DFT results

Compound  Symmetry  System  Theory  Remark  Result
Cu4NaS4 (11-20)  P-3m1  thickness t = 5.6 Å  r²SCAN  -  DOS near EF (about ±0.2 eV) 0.323 states/eV per atom
AlCa4Ga2 (0001)  R-3m  thickness t = 16.7 Å  MS0  -  DOS near EF (about ±0.2 eV) 0.525 states/eV per atom
LaNiGa3  I-4m2  (100) surface, 4.2 Å film  HISS+SOC  -  DOS near EF (about ±0.2 eV) 0.458 states/eV per atom
vanadium(II) oxide (VO)  P4/nmm  -  DFT-LDA  -  DOS near EF (about ±0.2 eV) 0.763 states/eV per atom; mean magnitude of the group velocity on the Fermi surface 3.406 10⁵ m/s
AuV8 (100)  I4/mmm  thickness t = 13.3 Å  HSE  doubtful: a missing or small moment may come from starting with too little spin, or none  DOS near EF (about ±0.2 eV) 0.872 states/eV per atom
Ga3Ir2Pd (110)  P4/mmm  thickness t = 6.2 Å  HSE  -  DOS near EF (about ±0.2 eV) 0.391 states/eV per atom
Ag2Pd5Sc (100)  I4/mmm  thickness t = 6.0 Å  GGA-PBEsol  doubtful  DOS near EF (about ±0.2 eV) 0.479 states/eV per atom
CGe4Sn  Cm  -  EV93  -  DOS near EF (about ±0.2 eV) 0.095 states/eV per atom
Mo2V3W3 (010)  Immm  thickness t = 6.5 Å  HSE  -  DOS near EF (about ±0.2 eV) 0.805 states/eV per atom
SrLa4Pt4  I4/m  (100) surface, 14.3 Å film  r²SCAN  -  DOS near EF (about ±0.2 eV) 0.623 states/eV per atom
Sc2Fe3Al  P63/mmc  (10-10) surface, 8.6 Å film  HSE  -  DOS near EF (about ±0.2 eV) 0.451 states/eV per atom; electron spin polarization in an energy window around EF 18.19 %; highest spin moment of any atom 2.925 Bohr magnetons
Ba2MgSn6 (11-20)  P-3m1  thickness t = 6.9 Å  vdW-DF  -  DOS near EF (about ±0.2 eV) 0.551 states/eV per atom